{"formula": "Ra4BiP3H4", "sg": "R3m", "xc": "DFT (PBEsol)", "formation energy [eV per atom]": -0.57}